Simulation summary

crystal	space group	system	functional	remark	result
tetragonal Cl3 Li7 O2	I4/mmm	-	DFT-r2SCAN	-	ρ 2.08 g/cm3; decomposition energy ΔE_d (compound minus competing phases) 19 meV per atom; E_coh per atom 3.73 eV atom⁻¹
tetragonal In1 K2 Pt1	P4/nmm	-	DFT-r2SCAN	-	ΔE_f -0.30 eV atom⁻¹
orthorhombic Ac1 Ni1 Sn1	Pnma	-	DFT-r2SCAN	-	total magnetic moment per atom 0.00 Bohr magnetons per atom
hexagonal Al3 Ni2 Th1	P6/mmm	-	DFT-r2SCAN	-	total magnetic moment per atom 0.00 Bohr magnetons per atom
(101)-oriented orthorhombic Ge2 La1 Ni3 surface	Imma	-	DFT-r2SCAN	-	r2SCAN molecular adsorption energy of H2 -0.16 eV
triclinic B1 Ba1 S3	P1	neutral V_B center	DFT-r2SCAN	-	total magnetic moment difference (cell with one vacancy minus perfect cell) 1 μB
trigonal Au1 Gd1 Te2	P3m1	-	DFT-HSE06	-	computed direct band gap 0.98 eV
Bi7AlSi8O28	C2	-	r2SCANh	-	mean atomic volume 13.0 Å³/atom
orthorhombic Ba4 Mn3 O10	Cmce	-	DFT-HSE06	-	mean atomic volume 13.9 Å³/atom
orthorhombic Rh3 Si1 Zn2	Cmmm	-	RPBE	-	E_ads(H) from RPBE -0.28 eV; RPBE adsorption energy of CO -1.56 eV; relative adsorption energy E_ad(H) − E_ad(CO) at the RPBE level 1.28 eV
GaSn6Te8	R-3	(0001) surface	r2SCAN+rVV10	-	surface energy γ 0.20 J/m²
monoclinic In5 P3 S3	Cm	-	DFT-HSE06	-	computed direct band gap 1.81 eV
Ti3O2	R-3c	-	DFT-r2SCAN	-	ρ 5.25 g/cm3; decomposition energy ΔE_d (compound minus competing phases) 55 meV per atom; E_coh per atom 6.21 eV atom⁻¹; total DOS at the Fermi energy 0.25 per eV per atom
Pd5S2	C2/c	-	r2SCAN+rVV10	-	computed band gap 0.00 eV
monoclinic Cd1 Cu2 Se1 Sn1 Te3	Cm	neutral V_Se center, Se-rich	r2SCAN+rVV10	-	formation energy E_f 2.12 eV
trigonal K1 Li1 Mg1 Te2	P3m1	-	DFT-r2SCAN	-	computed band gap 2.44 eV
(11-24)-oriented hexagonal ordered Hf0.5Zr0.5AgGa surface	P-6m2	-	DFT-r2SCAN	-	surface energy γ 1.57 J/m²
triclinic Cr2 Li3 Mn1 O6	P-1	-	r2SCAN+U	-	total magnetic moment per atom 0.00 Bohr magnetons per atom
(001)-oriented orthorhombic Cd1 Cs1 Sm1 Te3 surface	Cmcm	-	r2SCAN+rVV10	4f levels left out	ionisation energy I at the semilocal level 4.43 eV; electron affinity χ from a semilocal functional 2.80 eV
(121)-oriented orthorhombic As4 Hf3 Ni4 surface	Immm	ISPIN = 1	DFT-r2SCAN	-	work function 4.30 eV
tetragonal As1 La1 Ni1 O1	P4/nmm	-	DFT-r2SCAN	-	bulk modulus K 95 GPa
chalcopyrite CaGeN2	-	-	DFT-HSE06	-	computed band gap 4.03 eV
Sc4CSe3	R-3m	-	DFT-r2SCAN	-	mean atomic volume 18.3 Å³/atom
tetragonal Au2 Bi1 Cd1	P4/mmm	-	DFT-r2SCAN	-	specific surface energy of the easiest face in its most favourable termination 0.27 J/m²; Φ (lowest-energy face, lowest-energy termination) 3.93 eV